Calculated properties

DFT-r2SCAN run on La2Pd4AgAl3 in P-4m2 finished: ratio of absorption cross-section to particle volume for a small sphere suspended in water at wavelengths of 400 to 700 nm = 28 μm²/μm³, ratio of absorption cross-section to particle volume for a small sphere suspended in water at wavelengths of 700 to 1350 nm = 5.0 μm²/μm³
DFT-r2SCAN run on NiRu2Al3 in P4/mmm finished: average QTAIM atomic volume of Ni = 16.9 Å3, average QTAIM atomic volume of Ru = 22.0 Å3, average QTAIM atomic volume of Al = 5.3 Å3
DFT-r2SCAN run on Hf8FeZn2 in C2/m finished: minimum hafnium–iron bond distance d_min = 2.69 Å, minimum hafnium–zinc bond distance d_min = 2.73 Å
r²SCAN+rVV10 run on RbTaOBr2Cl2 in C2 finished: calculated lowest direct bandgap = 2.61 eV, calculated fundamental gap including spin–orbit effects = 2.47 eV